First-principles data

Task: estimate the RPBE on r²SCAN geometries result for the recoil ejection of MoH from the surface of initially bare Mo(110), then modified (added H: 21.5 per nm²) (kick along the outward normal to the group MoH as a whole with ligands that it shared with its neighbours, which has 10 Mo-Mo, 3 Mo-H and 1 H-Mo bonds to the surface and whose Mo lies 1.17 Å below the highest atom, 0.84 nm² cell at 0 K) (remark: the same calculation in r2SCAN missed its lab check on differences between elements' cohesive energies).
Answer: neutral MoH removal energy at frozen geometry 8.42 eV

Task: estimate the HSE06 on r²SCAN geometries result for Zn2SnO4 (P4122) with 6.25% of the Zn sites occupied by Zr (1.5×10²¹ cm⁻³) (ordered neutral dopants, site CN = 6 (O neighbors), undoped-host lattice (r2SCAN), site sym. 2, w/o SOC) (remark: this method missed its lab check; another form is close in energy, and other methods may prefer it).
Answer: optical band gap widening of the undoped host with the same number of electrons in the rigid-band model 1.940 eV, optical effective mass for the same electron doping modeled by a rigid Fermi-level shift in the undoped host 0.567 m_e and bare plasma energy for the same number of electrons in the rigid bands of the undoped host 2.74 eV

Task: estimate the ωB97M-V/SMD//B3LYP-D4 result for the first transition state in the aqueous cleavage of the Si-O bond of Si(OH)2-O in the ring Si(OH)2O(SiH2O)4 (a cluster model of SiO2) by HO2⁻ (keeping its O-O bond) (3 further explicit waters, etchant at 1 mol/L, associative path; at this point: Si-O forms).
Answer: Si(central)–O(leaving) Wiberg index 0.67, intrinsic atomic orbital (IAO) charge on the Si center 1.88 e, IAO charge on the leaving O -1.01 e and Wiberg index for the partially formed Si-O bond 0.21

Task: estimate the r²SCAN result for F-43m BAs containing 5.7×10²⁰ cm⁻³ of Ge_As defects (1.56% of As sites) (periodically repeated neutral dopants, lattice constants fixed at the undoped r2SCAN values, no SOC) (remark: not checked against measurements).
Answer: rms hole–impurity matrix element times supercell volume at momentum transfer 0.57 Å⁻¹, 0.35 eV from the band edge 33 eV Å³

Task: estimate the r²SCAN+rVV10 result for the band of the bend of OH bonded to two Hf (mixed with the antisymmetric Hf-O stretch of OH bonded to two Hf; the 5th highest in wavenumber of 5 such; one mode per cell) at the reacting site before the step O-HfCl3* + H2O → O-HfCl2(OH)* + HCl (earlier: HfCl4 binds at O-H and loses Cl as HCl) on amorphous HfO2 with 6.7 OH per nm² (1.2 nm² cell) (remark: one small patch, and a learned potential made the glass).
Answer: contribution of the assigned motion to the band 73 %

Task: estimate the PBE0-D3(BJ)//ωB97X-D3(BJ) result for the gas-phase proton-transfer reaction SiClI(CH3)2 + HI → SiClI2CH3 + CH4 (remark: the same calculation in ωB97M-V missed its lab check on activation energies).
Answer: activation enthalpy ΔH‡ at 298 K for the singlet pathway from isolated reactants 164.3 kJ/mol

Task: estimate the G0W0@ωB97X-D3(BJ)//ωB97X-D3(BJ) result for gaseous SiH3(SiMe3) (name: (trimethylsilyl)silane).
Answer: binding energy of occupied level 7, counted from the highest, with levels of like energy grouped 15.5 eV and binding energy of occupied level 8, counted from the highest, with levels of like energy grouped 17.9 eV

Task: estimate the r²SCAN+rVV10 result for an N atom (bonded to 2 C and Ta, and to Ta of the surface; N-C 1.47 Å, N-Ta 2.27 Å, N-surface Ta 2.33 Å) of intact adsorbed Ta(NMe2)5 on clean (100) facet of the cubic polymorph of TaN (distorted structure) (at a coverage of 0.65/nm²) (remark: the thin slab distorts; the surface is metastable, as it has a lower form; partly dissociated, with a bond stretched by over 18%).
Answer: z − z(top heavy atom of the adsorbate-free surface) 1.8 Å

Q: What does HSE06-D3(BJ)//r²SCAN+rVV10 give for the reaction Al* + F* + H(Me2amd)(g) → Al(Me2amd)* + HF(g) (Me2amd = N,N'-dimethylacetamidinate) at a top Al atom (originally bonded to 3 F and 3 O) on fluorinated α-Al2O3 (0001) surface with an F coverage of 10.2 nm⁻² (with surface reconstruction, 1.37 nm² surface cell) (remark: not checked against measurements; the surface has many rebuilt forms, and lower ones may exist)?
A: The ΔE_rxn for the ligand-uptake step is -1.67 eV.

Task: estimate the HSE06 result for the N–Nb complex (NO–NbZr) in m-O2Zr (minimum-energy configuration at every charge state) (remark: the pair may not be bound; the supercell may bias an open shell's anisotropy; not checked against measurements).
Answer: ΔEf (q = -2, EF = E_VBM) at a hydrostatic volume change ΔV/V0 = -1.5% 90 meV, ΔEf (q = -2, EF = E_VBM) at a hydrostatic volume change ΔV/V0 = +1.5% -50 meV, formation energy at -2% (001) biaxial strain relative to the unstrained crystal, charge state -2, Fermi level at the valence band maximum 316 meV, formation energy at +2% (001) biaxial strain relative to the unstrained crystal, charge state -2, Fermi level at the valence band maximum -217 meV, change in defect formation energy at -1% strain under uniaxial stress along [100], charge state -2, Fermi level at the VBM 102 meV and change in defect formation energy at +1% strain under uniaxial stress along [100], charge state -2, Fermi level at the VBM -97 meV

Task: estimate the HSE06 ΔSCF result for a Ge atom (bonded to 3 Si at 2.40 to 2.47 Å; 2.1 Å from the defect's centre; 2.0 Å into the Si0.5Ge0.5 from the interface) at a Si vacancy (charge -1; spin moment 1 μB; 0.7 Å into the Si0.5Ge0.5 from the interface) in a stack of coherent epitaxial Si0.5Ge0.5 film on Si(001) (remark: atoms' shifts narrowly missed their lab check; one small model of the interface; the mean of any spin-split line; includes a move of the unpaired electrons, which photoemission may not show).
Answer: Ge 2p BE shift (reference: mean line position inside defect-free Si0.5Ge0.5) -0.82 eV

Q: What does PBEsol ΔSCF on r²SCAN+rVV10 geometries give for a surface Mg atom (bonded to 5 O, and to O of the adsorbate; level with the adsorbate-free surface's top heavy atom; one of 3 alike) beside intact adsorbed Mo(CO)6 on bare, unpassivated (100) MgO (at a coverage of 0.71/nm²) (remark: its lab check passed, but had no case like this; its calibration, in a metal, may not carry over; a bond of the surface opens)?
A: The Mg 2p3/2 binding energy (referenced to the vacuum level of the adsorbate-free surface, calibrated to one measured line) is 53.67 eV.

Task: estimate the PBEsol on r²SCAN geometries result for a Sn substitutional on Rh (SnRh) in RhSi [Pnma] (remark: not checked against measurements).
Answer: defect formation energy of dissolved Sn, chemical potentials fixed by bulk Sn and bulk Rh 3.47 eV

Task: estimate the optB88-vdW//rev-vdW-DF2 result for Al(CH3) adsorbed on Rh(100) (remark: the same calculation in rev-vdW-DF2 missed its lab check).
Answer: formation energy E_f with respect to solid aluminum and gaseous CH4 and H2 -1.85 eV

Task: estimate the r²SCAN result for an O atom (bonded to 2 In, 1 Ga and 1 Zn; 3.19 Å from the defect) at an O vacancy (charge 0; the missing O was bonded to 1 In, 2 Ga and 1 Zn; nearest metals Ga at 1.8 Å, In at 1.8 Å, Zn at 2.5 Å, Ga at 2.5 Å and Ga at 3.5 Å) in amorphous In-Ga-Zn-O (In:Ga:Zn = 3:2:1) (remark: not checked against measurements; a learned potential made the glass; with the core hole its sign may differ).
Answer: initial-state ΔBE(O 1s) vs. the O mean in the defect-free film -0.02 eV and initial-state oxygen 1s core-electron binding energy minus that of the same atom without the defect 0.06 eV

Q: What does RPBE//r²SCAN+rVV10 give for the etch step (*Si)3CH + CF3(g) → (*Si)3C• + CHF3(g) (CF3• taking H) on 4H-SiC(000-1), with one H on each top C atom (0.98 nm² cell) (remark: not checked against measurements; on the hexagonally stacked one of this polytype's two terraces)?
A: The initial-state adsorption energy Ead (negative for binding) is 0.10 eV, the reaction energy from separated reactants to separated products is -0.30 eV, the reaction energy from separated reactants to adsorbed products is -0.32 eV and the E_des of the gaseous product is 0.02 eV.

Task: estimate the optB88-vdW on rev-vdW-DF2 geometries result for an ordered monolayer of the carboxylic acid C5H10O2 (R-COOH → RCOO* + H*, R = butyl, H* on a surface anion) on clean wz-ZnO(10-10) surface (coverage 3.98 molecules nm⁻², 2 per surface cell) (remark: this kind of calculation missed its lab check; such changes were mostly too negative).
Answer: Φ_coated − Φ_uncoated (step in E_vac at zero band bending) -0.55 eV

Task: estimate the r²SCAN with HSE06 band edges result for a Si substitutional on Sb (SiSb) in Al8As7Sb [F-43m] (atomically ordered alloy) (remark: this method missed its lab check).
Answer: highest stable defect charge state 0.00 e and lowest stable net charge -1 e

Task: estimate the r²SCAN+rVV10 result for an Ir substitutional on Ge (IrGe) in Ge4SSe3 [P-1] (ordered alloy, Wyckoff 2i, site coordination 1 S + 2 Se, d_avg = 2.53 Å).
Answer: nearest-neighbor Ir-Ge distance (charge state -2) 2.41 Å, off-center displacement of Ir (charge state -2) 0.88 Å, nearest-neighbor Ir-Ge distance (charge state -3) 2.38 Å and off-center displacement of Ir (charge state -3) 0.87 Å

Q: What does PBEsol on HSE06 geometries give for the Ca–S complex (CaAl–SN) in wurtzite AlN (Q = +1, S = 1/2, point group ~Cs)?
A: The sum of Al atomic spin populations is 0.02 electrons, the sum of Ca atomic spin populations is 0.04 electrons, the sum of N atomic spin populations is 0.94 electrons and the sum of S atomic spin populations is 0.00 electrons.

Task: estimate the r²SCAN on HSE06 geometries result for a Mo substitutional on In (MoIn) in cubic In2O3 (charge state +1, S = 1, In site with 6 O neighbors at 2.19 Å on average, approximate C2 symmetry).
Answer: sum of In atomic spin populations 0.08 electrons, sum of Mo atomic spin populations 1.58 electrons and sum of O atomic spin populations 0.34 electrons

Task: estimate the rev-vdW-DF2 result for the reaction SiH2I2* → SiHI2* + H* on Ni-terminated δ-Ni2Si(100) (axes b < a < c) precovered with 5.7 I per nm² (1.05 nm² cell).
Answer: Si-H separation at the saddle point for the dissociating bond 2.79 Å, transition-state imaginary-mode wavenumber with immobile slab atoms, sign dropped 407 cm-1, net Bader charge of the adsorbate at the transition state -0.15 e and zero-point vibrational energy correction to the forward reaction barrier -0.06 eV

Q: What does r²SCAN + transition-state theory with a kT/h prefactor give for oxygen vacancy near the a-Hf0.5Zr0.5O2/a-SiO2 interface (0.8 Å into the amorphous SiO2 from interface 1, total charge +1, reaction: H in the O vacancy → the vacancy + H on a nearby anion) (remark: one path at one site in one model; not checked against measurements)?
A: The base-10 logarithm of the zero-point-corrected forward rate in s⁻¹ at 125 °C is -0.1, the base-10 logarithm of the zero-point-corrected forward rate in s⁻¹ at 400 °C is 5.5, the log10 of the reverse-reaction rate per second with zero-point vibrational energy correction, 125 °C is -7.0 and the log10 of the reverse-reaction rate per second with zero-point vibrational energy correction, 400 °C is 1.4.

Q: What does rev-vdW-DF2//r²SCAN+rVV10 give for the reaction O-H* + O-La(OH)2* → (O)2La(OH)* + H2O (condensation; following O-H* + LaCp3 → O-La(C5H5)2* + CpH and then O-La(C5H5)2* + H2O → O-La(C5H5)(OH)* + CpH and then O-La(C5H5)(OH)* + H2O → O-La(OH)2* + CpH; the grafted La is bonded to two O and three OH of the surface) on amorphous SiO2 with 4.1 OH per nm² (1.45 nm² cell) (remark: not checked against measurements; one patch of a glass that a learned potential made; other bonds change too)?
A: The barrier height relative to the starting point of the path is 0.03 eV, the activation barrier for the reverse reaction, starting from the adsorbed products is 0.21 eV and the largest energy rise from any state to any later state along the reaction coordinate, including product desorption is 0.87 eV.

Q: What does rev-vdW-DF2 give for F_ad on the (111) face of Pt (F coverage 4.2 atoms/nm² (2 per cell), most weakly bound adatom at its most stable site, the rest staying adsorbed)?
A: The maximum host-atom displacement induced by all F atoms in the cell is 0.08 Å and the elastic energy stored in the cell's host lattice by all its fluorine atoms is 0.06 eV.

Q: What does r²SCAN+rVV10//rev-vdW-DF2 give for CH3CCH2* → CH3CCH* + H* on Si/Ti-terminated Ti5Si3(0001) (remark: not checked against measurements; run without spin, with rev-vdW-DF2's change with spin added; the program warned about an electronic state)?
A: The ΔEr (each adsorbed species calculated separately) is -2.04 eV.

Q: What does r²SCAN with HSE06 band edges give for interstitial N in cubic La2O3 [Ia-3] (remark: a lower state may be missing; r2SCAN misplaces the host's 4f levels; the host's gap may be too narrow)?
A: The (-/3-) transition level above the valence band is 3.05 eV and the (-/3-) transition level below the conduction band is 1.87 eV.

Q: What does harmonic transition-state theory on RPBE//rev-vdW-DF2 give for the reaction SiH3N(CH3)2* → N(CH3)2* + SiH3* on the Ni/Si termination of NiSi(111) precovered by CO at 8.6 per nm² (slab cell with a surface area of 1.16 nm²) (remark: the surface itself rearranges; the layer rearranges into a higher form than its reference, and a lower one may exist; only an estimate, as no saddle converged; may be too fast, as any rise to the separated fragments isn't counted; the reactant is unbound in this method, so this means little)?
A: The base-10 logarithm of the forward reaction rate constant in s⁻¹ at 200 °C is -29.7, the base-10 logarithm of the forward reaction rate constant in s⁻¹ at 300 °C is -22.9 and the base-10 logarithm of the forward reaction rate constant in s⁻¹ at 400 °C is -18.1.

Q: What does rev-vdW-DF2//r²SCAN+rVV10 give for the reaction Si-N-H* + BCl3 → Si-N-BCl2* + HCl (next cycle's ligand exchange; following N-H* + SiCl4 → N-SiCl3* + HCl and then N-SiCl3* + NH3 → N-SiCl2(NH2)* + HCl and then N-SiCl2(NH2)* + NH3 → N-SiCl(NH2)2* + HCl and then N-SiCl(NH2)2* + NH3 → N-Si(NH2)3* + HCl; the grafted Si is bonded to one NH of the surface) on β-Si3N4(0001) surface with 6.0 NH2/nm² and 6.0 NH/nm² (A_cell = 1.50 nm²) (remark: r2SCAN+rVV10 missed its lab check on barriers)?
A: The activation energy from the adsorbed state is 0.97 eV, the energy of the activated complex with the isolated reactants taken as zero is -0.73 eV, the activation barrier for the reverse reaction, starting from the adsorbed products is 0.15 eV and the largest energy rise from any state to any later state along the reaction coordinate, including product desorption is 1.11 eV.

Q: What does ωB97M-V//ωB97X-D3(BJ) give for the gas-phase dissociation La(vinyl)3⁻ → La(vinyl)2 + C2H3⁻ (remark: not checked against measurements)?
A: The reaction energy for dissociation at 0 K is 3.06 eV.

Task: estimate the r²SCAN ΔSCF result for an O atom (neighbours Ga at 1.85 Å (which has 5 O), Ga at 2.00 Å (6 O), In at 2.13 Å (6 O); 2.84 Å from the defect) at interstitial H (charge -1; as H on metal; nearest metals Ga at 1.5 Å, Ga at 2.6 Å, Ga at 2.6 Å, In at 2.9 Å and Zn at 3.2 Å) in amorphous In-Ga-Zn oxide (In:Ga:Zn = 1:4:1) (remark: not checked against measurements; a learned potential made the glass; usually not the lowest form at this charge; includes a lasting rearrangement of the glass; without the cell's charged background, about 0.2 eV higher per unit of positive charge).
Answer: oxygen 1s core-level binding energy minus its mean value in the film without defects -0.42 eV

Task: estimate the ωB97M-V//ωB97X-D3(BJ) result for the gas-phase dissociative electron attachment e⁻ + Ti(NMe2)3(SMe) → Ti(NMe2)3 + SMe⁻ (remark: not checked against measurements).
Answer: thermochemical reaction threshold ΔE(0 K) 1.44 eV